{"compound": "GaS/GaS bilayer at 0° twist with its top layer translated halfway from AbbA BccB to AbbA CaaC registry", "system": "notation starts at the bottom, capitals mark anions, subject to a perpendicular field D/ε0, positive when directed upward, structure kept fixed", "method": "rev-vdW-DF2", "remark": "not checked against measurements", "energy relative to AbbA BccB stacking at 2 V/nm [meV per unit cell]": 13.11}